Calculated properties

crystal & space group & functional & density [g/cm³] & energy above competing phases [meV/atom] & cohesive energy [eV/atom] & states at Fermi level [per eV per atom] \\
\hline
Sc3CaO5 & Cmcm & DFT-r2SCAN & 4.00 & 18 & 6.72 & 0.22 \\